Computed values

We ran DFT (LDA) on tetragonal CaRhBi₂ (P4/nmm) and found that its N(E) within ~0.2 eV of EF is 0.714 states/eV per atom.
We ran DFT-PBEsol on the (110) facet of tetragonal Mg₂Hf₂Ti (I4/mmm) (4.2 Å thin film) and found that its N(E) within ~0.2 eV of EF is 1.214 states/eV per atom.
When tetragonal MgMnAu₂ (P4/mmm) is calculated with DFT-HSE06, the N(E) within ~0.2 eV of EF is 0.275 states/eV per atom, the electron spin polarization in an energy window around EF is -18.35 % and the largest on-site spin moment is 4.425 μ_B.
We ran DFT-HSE06 on the (110) facet of monoclinic Sc₅Co₂ (C2/c) (10.8 Å thin film) and found that its N(E) within ~0.2 eV of EF is 0.632 states/eV per atom.